Computed values

formula & symmetry & functional & result \\
\hline
Hf9In2Ga & P4/mmm & r²SCAN & electrons per atom (filled shells, Ga 4s) 1.1; band centre from the Fermi level (filled shells, Ga 4s) -7.03 eV; electrons per atom (filled shells, Ga 4p) 2.5; band centre from the Fermi level (filled shells, Ga 4p) -2.74 eV \\
CaMgCdCl6 & P-31c & r²SCAN+rVV10 & electrons per atom (filled shells, Cd 4d) 10; band centre from the valence band top (filled shells, Cd 4d) -6.33 eV; electrons per atom (filled shells, Cl 3p) 5.7; band centre from the valence band top (filled shells, Cl 3p) -1.32 eV \\
orthorhombic Mo$_{3}$Cr$_{3}$Ge$_{2}$ & Pmm2, No. 25 & r²SCAN & electrons per atom (filled shells, Mo 4d) 5.4; band centre from the Fermi level (filled shells, Mo 4d) -2.89 eV; electrons per atom (filled shells, Cr 3d) 5.1; band centre from the Fermi level (filled shells, Cr 3d) -2.32 eV; electrons per atom (filled shells, Ge 4s) 1.2; band centre from the Fermi level (filled shells, Ge 4s) -10.17 eV \\
cubic KSrHgSb & F$\bar{4}$3m, No. 216 & r²SCAN+rVV10 & electrons per atom (filled shells, Sb 5p) 4.8; band centre from the valence band top (filled shells, Sb 5p) -0.97 eV \\
Sc3IrIn3Ge2 & P-62m & r²SCAN & electrons per atom (filled shells, Sc 3d) 1.8; band centre from the Fermi level (filled shells, Sc 3d) -2.25 eV; electrons per atom (filled shells, Ir 5d) 8.1; band centre from the Fermi level (filled shells, Ir 5d) -3.08 eV; electrons per atom (filled shells, In 5s) 1.0; band centre from the Fermi level (filled shells, In 5s) -6.94 eV \\
cubic Ba$_{2}$PrRuO$_{6}$ & Fm$\bar{3}$m, No. 225 & r²SCAN & electrons per atom (filled shells, O 2p) 5.0; band centre from the valence band top (filled shells, O 2p) -2.44 eV \\
monoclinic AuSn$_{4}$Te$_{2}$Se & P2/m, No. 10 & r²SCAN+rVV10 & electrons per atom (filled shells, Au 5d) 9.6; band centre from the Fermi level (filled shells, Au 5d) -5.03 eV; electrons per atom (filled shells, Sn 5s) 1.8; band centre from the Fermi level (filled shells, Sn 5s) -6.69 eV; electrons per atom (filled shells, Sn 5p) 2.1; band centre from the Fermi level (filled shells, Sn 5p) -3.87 eV \\
triclinic C$_{12}$H$_{14}$CdN$_{4}$O$_{6}$ & P$\bar{1}$, No. 2 & r²SCAN+rVV10 & electrons per atom (filled shells, N 2p) 3.5; band centre from the valence band top (filled shells, N 2p) -4.13 eV; electrons per atom (filled shells, H 1s) 0.6; band centre from the valence band top (filled shells, H 1s) -5.43 eV \\
Pd8Au2Ge & C2/m & r²SCAN & electrons per atom (filled shells, Pd 4d) 9.3; band centre from the Fermi level (filled shells, Pd 4d) -2.41 eV; electrons per atom (filled shells, Au 5d) 9.7; band centre from the Fermi level (filled shells, Au 5d) -3.91 eV; electrons per atom (filled shells, Ge 4s) 1.4; band centre from the Fermi level (filled shells, Ge 4s) -9.28 eV \\
monoclinic Ni$_{3}$SnTe$_{5}$ & P2/m, No. 10 & r²SCAN & electrons per atom (filled shells, Te 5s) 1.9; band centre from the Fermi level (filled shells, Te 5s) -12.00 eV; electrons per atom (filled shells, Te 5p) 4.2; band centre from the Fermi level (filled shells, Te 5p) -3.87 eV \\
Y2CoIr3Ge4 & P-4m2 & r²SCAN & electrons per atom (filled shells, Y 4d) 2.0; band centre from the Fermi level (filled shells, Y 4d) -2.75 eV; electrons per atom (filled shells, Co 3d) 7.9; band centre from the Fermi level (filled shells, Co 3d) -1.71 eV; electrons per atom (filled shells, Ir 5d) 8.1; band centre from the Fermi level (filled shells, Ir 5d) -3.16 eV \\
tetragonal Ba$_{2}$SrPd$_{4}$Sb$_{3}$ & P$\bar{4}$m2, No. 115 & r²SCAN+rVV10 & electrons per atom (filled shells, Sb 5p) 4.0; band centre from the Fermi level (filled shells, Sb 5p) -2.87 eV \\
orthorhombic Sn$_{2}$O(PO$_{4}$)$_{2}$ & Pnma, No. 62 & r²SCAN & electrons per atom (filled shells, Sn 5s) 0.6; band centre from the valence band top (filled shells, Sn 5s) -7.70 eV; electrons per atom (filled shells, Sn 5p) 0.9; band centre from the valence band top (filled shells, Sn 5p) -5.14 eV; electrons per atom (filled shells, P 3p) 1.0; band centre from the valence band top (filled shells, P 3p) -5.08 eV \\
K2Cu2TiS4 & P42/mcm & r²SCAN & electrons per atom (filled shells, K 3p) 6.0; band centre from the valence band top (filled shells, K 3p) -14.08 eV; electrons per atom (filled shells, Cu 3d) 9.7; band centre from the valence band top (filled shells, Cu 3d) -1.91 eV; electrons per atom (filled shells, Ti 3d) 2.9; band centre from the valence band top (filled shells, Ti 3d) -2.70 eV \\
Pd(AsF6)2 & P-1 & r²SCAN+rVV10 & electrons per atom (filled shells, F 2p) 5.5; band centre from the valence band top (filled shells, F 2p) -4.46 eV \\
orthorhombic SrZn$_{2}$F$_{7}$ & Cmmm, No. 65 & r²SCAN & electrons per atom (filled shells, Zn 3d) 9.8; band centre from the Fermi level (filled shells, Zn 3d) -3.73 eV; electrons per atom (filled shells, F 2p) 5.7; band centre from the Fermi level (filled shells, F 2p) -2.19 eV \\